| compound | symmetry | case | theory | energy relative to the Cm order with 50% unlike pairs [meV/atom] |
|---|---|---|---|---|
| SnSSe | Cm | Cm order with 42% unlike pairs | PBE+D3(BJ) | 0.600 |
| Sn3Si5Ge8 | Cm | Cm order with 29% unlike pairs | DFT-PBE | 7.530 |